We ran DFT-PBEsol on Li₄AgInSi₂ (R3̄m, #166) (at the lattice parameters of Li₄AgInGe₂) and found that its density of electronic states g(E) within roughly 0.2 eV on either side of the Fermi level is 0.332 states/eV per atom.